## LiCoPO4 [I-4], (100) surface, 11.9 Å film
DFT-PBEsol results
maximum atom-resolved spin moment: 2.545 Bohr magnetons